- LiCdZn$_2$F$_8$ [C2/m]: DFT (r2SCAN) plasma energy ħω_p 1.31 eV, rms Fermi velocity ⟨v_F²⟩^(1/2) 1.45 ×10⁵ m/s, resistivity–mean free path product (ρλ) 47.2 ×10⁻¹⁶ Ω m², minimum unscreened plasma frequency 0.50 eV, maximum plasma energy ħω_p 2.00 eV, product of resistivity and electron mean free path along the most favourable axis 23.2 ×10⁻¹⁶ Ω m²
- Sc4SnSbO [Cmcm]: DFT (r2SCAN) plasma energy ħω_p 2.44 eV, rms Fermi velocity ⟨v_F²⟩^(1/2) 2.79 ×10⁵ m/s, resistivity–mean free path product (ρλ) 25.0 ×10⁻¹⁶ Ω m², minimum unscreened plasma frequency 2.01 eV, maximum plasma energy ħω_p 2.64 eV, product of resistivity and electron mean free path along the most favourable axis 21.7 ×10⁻¹⁶ Ω m²
- NiCu4 [R-3m]: DFT (r2SCAN) plasma energy ħω_p 7.20 eV, rms Fermi velocity ⟨v_F²⟩^(1/2) 7.46 ×10⁵ m/s, resistivity–mean free path product (ρλ) 7.48 ×10⁻¹⁶ Ω m², minimum unscreened plasma frequency 6.54 eV, maximum plasma energy ħω_p 7.50 eV, product of resistivity and electron mean free path along the most favourable axis 6.75 ×10⁻¹⁶ Ω m²
- Y$_2$Mg$_2$Fe [I4/mmm]: DFT (r2SCAN) plasma energy ħω_p 3.43 eV, rms Fermi velocity ⟨v_F²⟩^(1/2) 3.84 ×10⁵ m/s, resistivity–mean free path product (ρλ) 20.1 ×10⁻¹⁶ Ω m², minimum unscreened plasma frequency 2.76 eV, maximum plasma energy ħω_p 3.73 eV, product of resistivity and electron mean free path along the most favourable axis 18.9 ×10⁻¹⁶ Ω m²
- CuPtSe4 [C2/m]: r2SCAN+rVV10 plasma energy ħω_p 4.30 eV, rms Fermi velocity ⟨v_F²⟩^(1/2) 5.74 ×10⁵ m/s, resistivity–mean free path product (ρλ) 16.3 ×10⁻¹⁶ Ω m², minimum unscreened plasma frequency 2.86 eV, maximum plasma energy ħω_p 5.14 eV, product of resistivity and electron mean free path along the most favourable axis 12.2 ×10⁻¹⁶ Ω m²
- V13Fe3 [Amm2]: DFT (r2SCAN) plasma energy ħω_p 4.44 eV, rms Fermi velocity ⟨v_F²⟩^(1/2) 3.27 ×10⁵ m/s, resistivity–mean free path product (ρλ) 9.40 ×10⁻¹⁶ Ω m², minimum unscreened plasma frequency 4.07 eV, maximum plasma energy ħω_p 4.99 eV, product of resistivity and electron mean free path along the most favourable axis 7.51 ×10⁻¹⁶ Ω m²
- ZrTi$_2$S [Pnma]: DFT (r2SCAN) plasma energy ħω_p 2.14 eV, rms Fermi velocity ⟨v_F²⟩^(1/2) 2.39 ×10⁵ m/s, resistivity–mean free path product (ρλ) 27.1 ×10⁻¹⁶ Ω m², minimum unscreened plasma frequency 2.10 eV, maximum plasma energy ħω_p 2.20 eV, product of resistivity and electron mean free path along the most favourable axis 26.0 ×10⁻¹⁶ Ω m²
- Ni10HoSi2 [#129]: DFT (r2SCAN) plasma energy ħω_p 2.53 eV, rms Fermi velocity ⟨v_F²⟩^(1/2) 1.95 ×10⁵ m/s, resistivity–mean free path product (ρλ) 17.1 ×10⁻¹⁶ Ω m², minimum unscreened plasma frequency 2.19 eV, maximum plasma energy ħω_p 2.68 eV, product of resistivity and electron mean free path along the most favourable axis 16.0 ×10⁻¹⁶ Ω m²
- Y$_6$As$_2$Te$_3$Se [C2/m]: r2SCAN+rVV10 plasma energy ħω_p 3.37 eV, rms Fermi velocity ⟨v_F²⟩^(1/2) 5.65 ×10⁵ m/s, resistivity–mean free path product (ρλ) 25.6 ×10⁻¹⁶ Ω m², minimum unscreened plasma frequency 2.64 eV, maximum plasma energy ħω_p 3.76 eV, product of resistivity and electron mean free path along the most favourable axis 21.1 ×10⁻¹⁶ Ω m²
- Co$_4$Pt [I4/m]: DFT (r2SCAN) plasma energy ħω_p 6.19 eV, rms Fermi velocity ⟨v_F²⟩^(1/2) 4.39 ×10⁵ m/s, resistivity–mean free path product (ρλ) 7.66 ×10⁻¹⁶ Ω m², minimum unscreened plasma frequency 6.16 eV, maximum plasma energy ħω_p 6.27 eV, product of resistivity and electron mean free path along the most favourable axis 6.88 ×10⁻¹⁶ Ω m²
- Y$_3$CuN [Cmcm]: DFT (r2SCAN) plasma energy ħω_p 2.12 eV, rms Fermi velocity ⟨v_F²⟩^(1/2) 2.78 ×10⁵ m/s, resistivity–mean free path product (ρλ) 33.8 ×10⁻¹⁶ Ω m², minimum unscreened plasma frequency 0.96 eV, maximum plasma energy ħω_p 2.69 eV, product of resistivity and electron mean free path along the most favourable axis 21.7 ×10⁻¹⁶ Ω m²
- Ba$_2$Pt [P-3m1]: r2SCAN+rVV10 plasma energy ħω_p 2.60 eV, rms Fermi velocity ⟨v_F²⟩^(1/2) 5.00 ×10⁵ m/s, resistivity–mean free path product (ρλ) 37.4 ×10⁻¹⁶ Ω m², minimum unscreened plasma frequency 2.45 eV, maximum plasma energy ħω_p 2.67 eV, product of resistivity and electron mean free path along the most favourable axis 37.3 ×10⁻¹⁶ Ω m²